Calculated properties

ωB97M-V//ωB97X-D3(BJ) gives the dissociation of gas-phase NiCl(NH2)⁺ into Ni(NH2)⁺ and Cl (remark: not checked against measurements; a ground state's spin is unsure; spin-contaminated) a dissociation energy at 0 K of 2.28 eV.
ωB97M-V//ωB97X-D3(BJ) gives the dissociation of LuCl⁺ in vacuum into a neutral lutetium atom and a singly charged chlorine cation (remark: not checked against measurements; includes a large, rough spin-orbit shift; an atom's spin-orbit lowering may be too small) a dissociation energy at 0 K of 11.40 eV.
ωB97M-V//ωB97X-D3(BJ) gives the gas-phase dissociation SF6⁺ (in loosely held pieces) → SF5 + F⁺ (remark: not checked against measurements) a dissociation energy at 0 K of 7.90 eV.
ωB97M-V//ωB97X-D3(BJ) predicts that the gas-phase dissociation As(iPr)Cl2⁻ → As(iPr)Cl + Cl⁻ (remark: not checked against measurements) has a dissociation energy at 0 K of 1.16 eV.
ωB97M-V//ωB97X-D3(BJ) predicts that the gas-phase dissociation MoF3⁻ → MoF2⁻ + F (remark: not checked against measurements; a ground state's spin is unsure) has a dissociation energy at 0 K of 5.35 eV.
ωB97M-V//ωB97X-D3(BJ) predicts that the dissociation of gas-phase InCl2(NSi2H6)⁺ into InCl(NSi2H6)⁺ and Cl (remark: not checked against measurements; the ion is at best metastable) has a dissociation energy at 0 K of 2.05 eV.
ωB97M-V//ωB97X-D3(BJ) gives the gas-phase dissociation SiH3(OtBu)⁺ → SiH3 + OtBu⁺ (rearranged) (remark: not checked against measurements) a dissociation energy at 0 K of 1.10 eV.
ωB97M-V//ωB97X-D3(BJ) gives the gas-phase dissociation HfF4(OMe2)⁻ → HfF4⁻ + Me2O (remark: not checked against measurements; the ion is at best metastable; a dipole-bound anion wouldn't show in this basis) a dissociation energy at 0 K of 0.20 eV.
ωB97M-V//ωB97X-D3(BJ) gives the gas-phase dissociation OsMe4⁺ → OsMe3 + CH3⁺ (remark: not checked against measurements) a dissociation energy at 0 K of 5.47 eV.
ωB97M-V//ωB97X-D3(BJ) gives the gas-phase dissociation PtHMe3⁺ → PtMe3 + H⁺ (remark: not checked against measurements) a dissociation energy at 0 K of 8.00 eV.
ωB97M-V//ωB97X-D3(BJ) gives the gas-phase dissociation RuCpMe(CO)⁺ → RuCpMe⁺ + CO (remark: not checked against measurements) a dissociation energy at 0 K of 1.47 eV.
ωB97M-V//ωB97X-D3(BJ) gives the gas-phase dissociation GaMeCl⁻ → GaMe + Cl⁻ (remark: not checked against measurements) a dissociation energy at 0 K of 1.21 eV.
ωB97M-V//ωB97X-D3(BJ) gives the gas-phase dissociation GaMe2(NH2)⁻ → GaMe2⁻ + NH2 (remark: not checked against measurements; the ion is at best metastable) a dissociation energy at 0 K of 2.65 eV.
ωB97M-V//ωB97X-D3(BJ) gives the gas-phase dissociation MoCpCl(CO)3⁺ → MoCl(CO)3⁺ + Cp (remark: not checked against measurements) a dissociation energy at 0 K of 4.25 eV.
ωB97M-V//ωB97X-D3(BJ) predicts that the F⁻ + TaF(OH) dissociation channel of isolated TaF2(OH)⁻ (remark: not checked against measurements; a ground state's spin is unsure) has a dissociation energy at 0 K of 3.86 eV.
ωB97M-V//ωB97X-D3(BJ) gives the gas-phase dissociation Y(tBu)Cl2⁺ → YCl2⁺ + tBu (remark: not checked against measurements) a dissociation energy at 0 K of 1.83 eV.